Simulation summary

formula, symmetry, functional, heat of formation [eV atom⁻¹]
silicon ditelluride, "Fdd2, No. 43", r²SCAN+rVV10, -0.1